DFT results

Task: estimate the HSE06 hybrid DFT result for the (V_Si + F_O) complex in sinoite (Si₂N₂O) (charge -1, spin 1, about C1 symmetry, nucleus: N with 2 Si at 1.68 to 1.69 Å, with the most spin).
Answer: principal ¹⁴N hyperfine value (smallest in size) 6.02 MHz, principal ¹⁴N hyperfine value (middle in size) 6.63 MHz, principal ¹⁴N hyperfine value (largest in size) 62.0 MHz and core-polarization part of the isotropic ¹⁴N hyperfine coupling -18.2 MHz

Q: What does HSE06 hybrid DFT give for the (V_N + B_Si) complex in β-Si₃N₄ (space group P6₃/m, hexagonal) (charge +1, spin 1/2, on the N site with 3 Si at a mean 1.73 Å, about Cs symmetry, nucleus: N with 3 Si at 1.70 to 1.76 Å, 1.7 Å from the atom with the most spin, mean of 2 alike) (remark: this charge is never the stable one)?
A: The principal ¹⁴N hyperfine value (smallest in size) is 5.07 MHz, the principal ¹⁴N hyperfine value (middle in size) is 5.14 MHz, the principal ¹⁴N hyperfine value (largest in size) is 9.48 MHz and the core-polarization part of the isotropic ¹⁴N hyperfine coupling is -1.19 MHz.

Task: estimate the HSE06 hybrid DFT result for a vacancy of Ga next to a vacancy of N in wurtzite GaN (space group P63mc) (charge -1, spin 1/2, about C1 symmetry, nucleus: N with 4 Ga at 1.95 to 1.96 Å, 2.98 Å from the atom with the most spin).
Answer: principal ¹⁴N hyperfine value (smallest in size) 2.72 MHz, principal ¹⁴N hyperfine value (middle in size) 2.72 MHz, principal ¹⁴N hyperfine value (largest in size) 8.97 MHz and core-polarization part of the isotropic ¹⁴N hyperfine coupling -1.96 MHz

Task: estimate the HSE06 hybrid DFT result for As_N in wurtzite AlN (space group P6₃mc, hexagonal) (charge +2, spin 1, about Cs symmetry, nucleus: N with 4 Al at 1.86 to 1.92 Å, 3.01 Å from the atom with the most spin, mean of 2 alike).
Answer: principal ¹⁴N hyperfine value (smallest in size) 2.74 MHz, principal ¹⁴N hyperfine value (middle in size) 2.78 MHz, principal ¹⁴N hyperfine value (largest in size) 11.5 MHz and core-polarization part of the isotropic ¹⁴N hyperfine coupling -2.78 MHz